atomic Ru adsorbed on Al/Ru-terminated RuAl(110)
functional: RPBE//rev-vdW-DF2
remark: the same calculation in rev-vdW-DF2 missed its lab check
ΔE_form vs. Ru(s): 1.42 eV